Calculated properties

| Formula | Symmetry | System | Method | Near-Fermi-level density of states (DOS, window half-width ≈ 0.4 eV) [states/eV per atom] | Spin polarization near the Fermi level [%] | net μ_spin per cell [μB] | Largest local spin magnetic moment μ_spin [μB] |
|---|---|---|---|---|---|---|---|
| orthorhombic TiTaRuCo | Pmmm | manganese-for-cobalt substitution (MnCo), 1-in-8 replacement | GGA-PBEsol | 0.799 | 13.78 | 10.39 | 1.274 |